First-principles data

DFT-r2SCAN run on CaIrInGa in Cmc21 finished: ε″ (interband, 0.5 eV) = 37, ε″ (interband, 0.75 eV) = 26, ε″ (interband, 1 eV) = 27, ε″ (interband, 1.25 eV) = 23, ε″ (interband, 1.5 eV) = 23, ε″ (interband, 2 eV) = 11
DFT-r2SCAN run on orthorhombic Zn2AuPt in Pmmm finished: V/N = 14.9 Å3/atom